body-centered cubic molybdenum, single arsenic impurity atom
functional: DFT-r2SCAN
heat of solution of arsenic on the molybdenum sublattice: 0.27 eV
solution energy of As on the Mo site at saturation: 0.98 eV
volume change per As atom substituting for Mo: -1.8 Å^3
As–vacancy binding energy for As on the Mo site: 0.48 eV